First-principles data

Task: estimate the r2SCAN+U+rVV10 result for the (1 0 -2) surface plane of molybdic anhydride (MoO3) (P21/c).
Answer: surface energy σ 0.5 J/m2

Q: What does r2SCAN give for the (1 1 1) surface plane of TiNi4As2 (P42/mnm)?
A: The surface energy σ is 1.4 J/m2.

Task: estimate the r2SCAN+rVV10 result for the (1 3 0) surface plane of Rb16K15InO8Cl16 (Cm).
Answer: surface energy σ 0.2 J/m2

Task: estimate the r2SCAN result for the (1 2 1) surface plane of Ag2SiSe3 (Imm2) (remark: perhaps lowered by a distortion).
Answer: surface energy σ 0.2 J/m2

Q: What does r2SCAN give for the (1 0 0) surface plane of TaPt (P4/mmm)?
A: The surface energy σ is 2.9 J/m2.

Q: What does r2SCAN+rVV10 give for the (6 1 1) surface plane of Cs3CaSn2Br9 (Ima2) (remark: perhaps lowered by a distortion)?
A: The surface energy σ is 0.2 J/m2.

Task: estimate the LDA result for the (1 1 3) surface plane of TiNb3Re2B4 (Amm2).
Answer: surface energy σ 3.7 J/m2

Task: estimate the r2SCAN+rVV10 result for the (0 0 1) surface plane of Sc15N17 (P4/nmm).
Answer: surface energy σ 0.1 J/m2

Task: estimate the r2SCAN+rVV10 result for the (0001) surface plane of BiCuSe2 (P3m1).
Answer: surface energy σ 0.2 J/m2

Q: What does r2SCAN give for the (1 0 5) surface plane of tricobalt boride (Co3B) (I4/mcm) (remark: perhaps lowered by a distortion)?
A: The surface energy σ is 2.4 J/m2.

Q: What does r2SCAN give for the (1 2 1) surface plane of RbTiO3 (P-1)?
A: The surface energy σ is 0.4 J/m2.

Task: estimate the r2SCAN result for the (0001) surface plane of K4Bi3SbO12 (R3).
Answer: surface energy σ 0.2 J/m2

Task: estimate the r2SCAN result for the (101) surface of ErCo3Si2 (Imma) (another cut, no spin).
Answer: surface energy σ 2.3 J/m2

Task: estimate the r2SCAN result for the (1 0 0) surface plane of spinel CuZr2S4 (another cut).
Answer: surface energy σ 0.7 J/m2

Task: estimate the r2SCAN result for the (3 3 1) surface plane of VFeRuAl (F-43m) (no spin).
Answer: surface energy σ 3.4 J/m2

Q: What does r2SCAN give for the (10-11) surface plane of KSr5Mn6O18 (P63/mcm)?
A: The surface energy σ is 1.2 J/m2.

Q: What does r2SCAN give for the (0 1 1) surface plane of anticotunnite sodium monosulfide?
A: The surface energy σ is 0.4 J/m2.

Q: What does r2SCAN give for the (11-20) surface of La3Ni2PtAl3 (P-62m) (no spin)?
A: The surface energy σ is 1.1 J/m2.

Task: estimate the r2SCAN result for the (0 0 1) surface plane of Gd2Pd2O7 (Imma) (remark: may be polar).
Answer: surface energy σ 1.6 J/m2

Task: estimate the r2SCAN+rVV10 result for the (0 1 1) surface plane of K5Tl3O (Immm).
Answer: surface energy σ 0.3 J/m2

Task: estimate the r2SCAN+rVV10 result for the (1 0 1) surface plane of In2Sn7Te10 (P4/mmm) (remark: perhaps lowered by a distortion).
Answer: surface energy σ 0.3 J/m2

Q: What does r2SCAN give for the (211) surface of In2Ti2O7 (Fd-3m) (remark: perhaps lowered by a distortion)?
A: The surface energy σ is 1.0 J/m2.

Task: estimate the r2SCAN result for the (1 0 3) surface plane of Mn3Co4Al (I4/mmm).
Answer: surface energy σ 2.6 J/m2

Task: estimate the r2SCAN result for the (2 1 1) surface plane of Mo3PtN (Pm-3m).
Answer: surface energy σ 2.5 J/m2

Task: estimate the r2SCAN+rVV10 result for the (10-11) surface of InAlSbAs (R3m).
Answer: surface energy σ 0.9 J/m2

Task: estimate the r2SCAN result for the (01-12) surface of NaTi2N3 (P-3m1).
Answer: surface energy σ 1.1 J/m2

Q: What does r2SCAN give for the (11-20) surface of ZnHfO3 (R3c)?
A: The surface energy σ is 1.6 J/m2.

Task: estimate the r2SCAN result for the (1 0 1) surface plane of L10 platinum manganese.
Answer: surface energy σ 1.8 J/m2

Task: estimate the r2SCAN result for the (0 1 0) surface plane of Ag8Mg16Ga7SnPS31 (Cm) (remark: may be polar).
Answer: surface energy σ 0.6 J/m2

Q: What does r2SCAN give for the (1 2 1) surface plane of inverse perovskite Sr3GeO (Pnma)?
A: The surface energy σ is 0.7 J/m2.

Q: What does r2SCAN give for the (0 2 1) surface plane of NaCaSbO4 (Pbcn)?
A: The surface energy σ is 1.0 J/m2.

Task: estimate the r2SCAN result for the (1 1 0) surface plane of V2MnB2 (P4/mbm) (no spin).
Answer: surface energy σ 4.0 J/m2